Computed values

hexagonal close-packed palladium was studied in AM05 (remark: doubtful), where its density of states within about 0.2 eV of the Fermi level equals 2.468 states/eV per atom. Within GFN1-xTB (tight binding), B3 aluminum monophosphide (+3% axial strain in the [001] direction) is found to have a volume of 21.7 Å³/atom. Sc2PdIn (F-43m) was studied in DFT-r2SCAN (remark: doubtful: a missing or small moment may come from starting with too little spin, or none), where its density of states within about 0.2 eV of the Fermi level equals 1.633 states/eV per atom and its mean Fermi velocity equals 0.984 10⁵ m/s. Within DFT-PBE, WC-type niobium(III) nitride (P-6m2) ((0001) plane strained biaxially by -3%) is found to have a density of states within about 0.2 eV of the Fermi level of 0.096 states/eV per atom, an energy relative to the unstrained cell of 48.40 meV/atom and a mean in-plane stress, positive in tension of -24.43 GPa.